Calculated properties

compound, space group, system, method, remark, result
fluorite-type calcium difluoride, -, "migration of the Mg_{Ca}–V_{Ca} pair, q=-2", HSE06, -, ΔEm for 3D migration 1.65 eV; peak energy of the highest guest-atom jump 1.24 eV
wurtzite beryllium monoxide, -, "iron hopping between interstitial positions, q=0, unpaired electrons: 2", HSE06, -, migration barrier in the (0 0 1) plane 0.65 eV
3C-carborundum, -, "arsenic hopping between interstitial positions, q=+1, unpaired electrons: 2", r2SCAN, "If the spin changes on the way, to 0 unpaired electrons, the barrier in r2SCAN could be as low as 3.18 eV; If the spin changes on the way, to 0 unpaired electrons, the barrier in HSE06 could be as low as 3.10 eV; this method missed its lab check", ΔEm for three-dimensional migration 3.36 eV
bixbyite yttrium sesquioxide, -, "migration of the F_{O}–V_{O} pair, q=+1", HSE06, this method missed its lab check, ΔEm for three-dimensional migration 2.11 eV
corundum aluminum(III) oxide, -, "ruthenium hopping between interstitial positions, q=+2", r2SCAN, At the highest saddle the closed shell isn't the lowest electronic state; this method missed its lab check, migration barrier along [0 0 1] 4.76 eV
orthorhombic yttrium(III) fluoride, -, "sulfur hopping between interstitial positions, q=+2", r2SCAN, -, migration barrier along [0 1 0] 0.91 eV; three-dimensional diffusion barrier (upper limit) 1.41 eV
polar orthorhombic hafnium(IV) oxide, -, "migration of the N_{O}–V_{O} pair, q=-1", RPA+ on HSE06's orbitals, "The program warned of excitonic_instability at the lowest form or on the highest hop, so an electronic state may not be the lowest; At the highest saddle the closed shell isn't the lowest electronic state; If the spin changes on the way, to 2 unpaired electrons, the barrier in HSE06 could be as low as 3.03 eV; The program warned of excitonic_instability and gap_may_close; this method missed its lab check", migration barrier along [0 0 1] 2.99 eV
WS2, P63/mmc, "Sb migration by the interstitial mechanism, bulk 2H, charge 0, unpaired electrons: 1", r2SCAN, "r2SCAN's barrier changed by -0.34 eV from the smaller supercell to the larger, so it may not be converged in the cell's size", migration barrier in the (0 0 1) plane 0.60 eV